Computed values

Q: What does r2SCAN give for molybdenum ditelluride [C2/m]?
A: The maximum local magnetic moment is 0.76 Bohr magnetons, the spontaneous magnetization is 0.00 T, the modulus of the electron spin polarization P(E_F) is 0.00 % and the energy gain of the FM state over the most stable alternative spin configuration is -36 meV per magnetic atom.

Q: What does r2SCAN give for dicobalt phosphide [Pnma]?
A: The maximum local magnetic moment is 1.23 Bohr magnetons, the spontaneous magnetization is 0.00 T, the modulus of the electron spin polarization P(E_F) is 0.00 % and the energy gain of the FM state over the most stable alternative spin configuration is -28.6 meV per magnetic atom.

Task: estimate the r2SCAN+rVV10 result for Ta5Se8 [R3m].
Answer: maximum local magnetic moment 0.57 Bohr magnetons and spontaneous magnetization 0.00 T

Task: estimate the r2SCAN result for TaNiGa [Cmcm].
Answer: maximum local magnetic moment 0.32 Bohr magnetons, spontaneous magnetization 0.17 T, modulus of the electron spin polarization P(E_F) 5 % and energy gain of the FM state over the most stable alternative spin configuration 6 meV per magnetic atom